Simulation summary

Sc2ZrPd3(110) surface (space group P4/mmm, no. 123), thickness t = 6.8 Å; HSE06; calculated energy gap: 0.00 eV